Simulation summary

An O atom (bonded to 3 In and 1 Zn; 3.06 Å from the defect) at interstitial H (charge -1; as a hydroxyl; nearest metals In at 2.5 Å, In at 2.7 Å, Zn at 2.8 Å, Zn at 2.8 Å and In at 2.9 Å) in amorphous In-Ga-Zn oxide (In:Ga:Zn = 2:1:1) was studied in DFT-r2SCAN (remark: such values missed their lab check; a learned potential made the glass; the structure isn't a minimum in HSE06; metals trap two of the electrons, and in HSE06 such forms are almost never as stable as charge +1; includes a lasting rearrangement of the glass; the sign means little, as η is near 1), where its NQCC C_Q for ¹⁷O equals 2.96 MHz and its η (EFG) equals 0.99. Within DFT-r2SCAN, an O atom (bonded to 3 In and 1 Zn at 1.94 to 2.28 Å) in non-crystalline In–Ga–Zn oxide with [In]:[Ga]:[Zn] = 4:2:3 (defect-free, melt-quenched sample 4) (remark: such values missed their lab check; a learned potential made the glass) is found to have a NQCC C_Q for ¹⁷O of 1.76 MHz and a η (EFG) of 0.34. An O atom (bonded to 1 In and 3 Zn; 3.19 Å from the defect) at interstitial H (charge -1; as a hydroxyl; nearest metals In at 2.6 Å, Zn at 2.7 Å, In at 2.8 Å, Zn at 2.8 Å and Zn at 2.9 Å) in a-In-Zn-O (cation ratio In:Zn = 1:2) was studied in LAK on r2SCAN geometries (remark: such values missed their lab check; a learned potential made the glass; metals trap two of the electrons, and in HSE06 such forms are almost never as stable as charge +1; includes a lasting rearrangement of the glass), where its NQCC C_Q for ¹⁷O equals -2.23 MHz. Within r2SCAN with semicore states, an O atom (bonded to 1 In and 3 Zn at 1.97 to 2.12 Å) in non-crystalline In–Ga–Zn oxide with [In]:[Ga]:[Zn] = 1:1:4 (defect-free, melt-quenched sample 3) (remark: such values missed their lab check; a learned potential made the glass) is found to have a NQCC C_Q for ¹⁷O of 2.15 MHz. An O atom (bonded to 1 In, 1 Ga and 1 Zn; 3.24 Å from the defect) at interstitial H (charge -1; as a hydroxyl; nearest metals Zn at 2.4 Å, In at 2.7 Å, In at 2.8 Å, Zn at 2.9 Å and In at 2.9 Å) in amorphous InGaZnO4 of low density (4.75 g/cm³) was studied in LAK on r2SCAN geometries (remark: such values missed their lab check; a learned potential made the glass; metals trap two of the electrons, and in HSE06 such forms are almost never as stable as charge +1; includes a lasting rearrangement of the glass), where its NQCC C_Q for ¹⁷O equals 3.47 MHz. Within HSE06 on r2SCAN geometries, an O atom (bonded to 2 Ga and 1 Zn; to 3 Ga and 1 Zn without the defect; 2.62 Å from the defect) at interstitial H (charge -1; as H on metal; nearest metals Ga at 1.6 Å, Ga at 2.5 Å, Ga at 2.8 Å, Ga at 3.0 Å and Ga at 3.3 Å) in a-Ga-Zn-O (cation ratio Ga:Zn = 5:1) (remark: such values missed their lab check; a learned potential made the glass; usually not the lowest form at this charge) is found to have a NQCC C_Q for ¹⁷O of 5.14 MHz. Within DFT-r2SCAN, an O atom (bonded to 2 In and 2 Zn at 1.97 to 2.18 Å) in non-crystalline In–Ga–Zn oxide with [In]:[Ga]:[Zn] = 2:1:2 (defect-free, melt-quenched sample 4) (remark: such values missed their lab check; a learned potential made the glass) is found to have a NQCC C_Q for ¹⁷O of -1.83 MHz and a η (EFG) of 0.77. An O atom (bonded to 1 In and 2 Ga at 1.84 to 2.07 Å) in a-In-Ga-O (cation ratio In:Ga = 1:2) (defect-free, melt-quenched sample 1) was studied in LAK on r2SCAN geometries (remark: such values missed their lab check; a learned potential made the glass), where its NQCC C_Q for ¹⁷O equals 5.27 MHz. An O atom (bonded to 1 Ga and 3 Zn; 2.93 Å from the defect) at an O vacancy holding one H (charge -1; as H on metal; the missing O was bonded to 1 Ga and 3 Zn; nearest metals Ga at 1.8 Å, Zn at 1.9 Å, Zn at 2.2 Å, Zn at 2.6 Å and Zn at 3.3 Å) in non-crystalline In–Ga–Zn oxide with [In]:[Ga]:[Zn] = 1:3:6 was studied in DFT-r2SCAN (remark: such values missed their lab check; a learned potential made the glass; metals trap two of the electrons, and in HSE06 such forms are almost never as stable as charge +1), where its NQCC C_Q for ¹⁷O equals 4.90 MHz and its η (EFG) equals 0.21. Within LAK on r2SCAN geometries, an O atom (neighbours Ga at 1.86 Å (which has 3 O), Zn at 1.89 Å (4 O), In at 2.12 Å (5 O); 2.38 Å from the defect) at an O vacancy holding one H (charge -1; as H on metal; the missing O was bonded to 2 In and 1 Ga; nearest metals In at 2.0 Å, In at 2.3 Å, Ga at 2.4 Å, Ga at 3.0 Å and Zn at 3.5 Å) in non-crystalline In–Ga–Zn oxide with [In]:[Ga]:[Zn] = 3:1:2 (remark: such values missed their lab check; a learned potential made the glass; metals trap two of the electrons, and in HSE06 such forms are almost never as stable as charge +1) is found to have a NQCC C_Q for ¹⁷O of 3.83 MHz and a η (EFG) of 0.24. An O atom (bonded to 3 In at 2.04 to 2.07 Å) in amorphous-phase In2O3 (defect-free, melt-quenched sample 3) was studied in r2SCAN with semicore states (remark: such values missed their lab check; a learned potential made the glass), where its NQCC C_Q for ¹⁷O equals 4.51 MHz. An O atom (bonded to 4 Ga; 3.18 Å from the defect) at an O vacancy holding one H (charge +1; as H on metal; the missing O was bonded to 3 Ga; nearest metals Ga at 1.8 Å, Ga at 2.0 Å, Ga at 2.2 Å, Ga at 3.1 Å and Zn at 3.1 Å) in non-crystalline In–Ga–Zn oxide with [In]:[Ga]:[Zn] = 1:4:1 was studied in DFT-r2SCAN (remark: such values missed their lab check; a learned potential made the glass), where its NQCC C_Q for ¹⁷O equals -3.04 MHz and its η (EFG) equals 0.06. Within HSE06 on r2SCAN geometries, an O atom (bonded to 1 In and 3 Zn; 3.20 Å from the defect) at an O vacancy holding one H (charge -1; as H on metal; the missing O was bonded to 1 Ga and 3 Zn; nearest metals Ga at 1.6 Å, Zn at 1.6 Å, Ga at 2.0 Å, Ga at 3.2 Å and Ga at 3.3 Å) in non-crystalline In–Ga–Zn oxide with [In]:[Ga]:[Zn] = 1:3:2 (remark: such values missed their lab check; a learned potential made the glass; it may ionize in a larger cell; metals trap two of the electrons, and in HSE06 such forms are almost never as stable as charge +1) is found to have a NQCC C_Q for ¹⁷O of -2.01 MHz. An O atom (bonded to 3 Ga; 2.57 Å from the defect) at interstitial H (charge -1; as H on metal; nearest metals Ga at 1.6 Å, Ga at 1.7 Å, Ga at 2.5 Å, Ga at 2.6 Å and Ga at 3.2 Å) in amorphous-phase Ga2O3 was studied in HSE06 on r2SCAN geometries (remark: such values missed their lab check; a learned potential made the glass; usually not the lowest form at this charge), where its NQCC C_Q for ¹⁷O equals 5.23 MHz. An O atom (of a hydroxyl; neighbours In at 2.13 Å (which has 6 O), In at 2.22 Å (6 O); H at 0.991 Å; 0.99 Å from the defect) at interstitial H (charge -1; as a hydroxyl; nearest metals In at 2.6 Å, Zn at 2.7 Å, In at 2.7 Å, In at 2.7 Å and Zn at 2.8 Å) in a-In-Zn-O (cation ratio In:Zn = 2:1) was studied in LAK on r2SCAN geometries (remark: such values missed their lab check; a learned potential made the glass; it may ionize in a larger cell; metals trap two of the electrons, and in HSE06 such forms are almost never as stable as charge +1), where its NQCC C_Q for ¹⁷O equals -4.95 MHz and its η (EFG) equals 0.25. Within r2SCAN with semicore states, an O atom (bonded to 2 In and 2 Zn at 1.94 to 2.19 Å) in a-In-Zn-O (cation ratio In:Zn = 5:1) (defect-free, melt-quenched sample 1) (remark: such values missed their lab check; a learned potential made the glass) is found to have a NQCC C_Q for ¹⁷O of -1.48 MHz.